Computed values

formula  space group  case  theory  remark  result
La₂₄BiIn₇O₄₈  Cm  -  r2SCANh  -  calculated energy gap 3.38 eV
LaPt2B  P6222  (11-20) surface  r2SCAN  -  vacuum work function 3.20 eV
LaBi3S6  P21/m  -  r2SCAN  -  crystal density 6.31 g/cm3; energy above the convex hull of competing phases 24 meV per atom; cohesive energy Ec 3.77 eV atom⁻¹
Ca₃IrO₆  R3̄  -  r2SCAN  -  maximum atomic magnetic moment μ_max 1.21 Bohr magnetons; magnetization 0.00 T; energy gain of the FM state over the most stable alternative spin configuration -23 meV per magnetic atom
M'-TmTaO₄  -  -  HSE06  4f levels left out  calculated energy gap 5.72 eV
Ca₄AlTi₃Si₄O₁₉F  P1̄  -  HSE06  -  calculated energy gap 4.76 eV
TiPt₆Ga  P4/mmm  -  BEEF-vdW  -  average volume per atom 15.6 Å3/atom
Y₂Co₃Si(0001)  R3̄m  nonmagnetic calculation  PBEsol  -  surface energy γ 1.71 J m-2
C54 TiGe₂  -  compare: mixture  LDA against the same mixture relaxed again  -  E(compound) − E(competing-phase mixture) in DFT-LDA -54 meV per atom
C15 YIr₂  -  -  PBEsol  -  shear modulus G 97 GPa; elastic modulus (E) 252 GPa
Sm₂RuGa₃  P6₃/mmc  -  r2SCAN  -  average volume per atom 19.2 Å3/atom
FeCo5  Cmmm  (131) surface  PET-MAD, on structures that it relaxed and DFT didn't  on (131), with the saddle 0.14 eV below the gas  dissociative adsorption barrier of gas-phase H₂O (MLIP, on MLIP-relaxed structures) 0.00 eV